Task: estimate the r2SCAN on HSE06 geometries result for a substitutional C impurity at the N site in w-aluminum nitride (charge +2, spin 1/2, about Cs symmetry, nucleus: Al with 3 N at 1.84 to 1.89 Å and 1 C at 2.30 Å, 2.3 Å from the atom with the most spin, mean of 2 alike) (remark: this charge is never the stable one; the ground state is unsure; the isotropic part lacks core polarization).
Answer: ²⁷Al Fermi contact coupling A_iso 28.1 MHz and axial part b of the aluminum-27 hyperfine interaction (A∥ = A_iso + 2b) 7.86 MHz

Task: estimate the DD-PBE0 on HSE06 geometries result for an Al-site vacancy adjacent to a substitutional Si impurity at the Al site in α-alumina (charge 0, spin 1, about C1 symmetry, nucleus: Al with 6 O at 1.80 to 2.07 Å, 1.94 Å from the atom with the most spin, mean of 2 alike) (remark: the isotropic part lacks core polarization).
Answer: ²⁷Al Fermi contact coupling A_iso -8.07 MHz and axial part b of the aluminum-27 hyperfine interaction (A∥ = A_iso + 2b) 0.71 MHz